- HfTiNbN3(11-20) slab (P3m1, trigonal), film 6.2 angstroms in thickness: HSEsol+SOC computed electronic band gap 0.00 eV
- Sn3S3Se2Te (Cm), sheet, 2 layers: HSE06+D3 computed electronic band gap 0.42 eV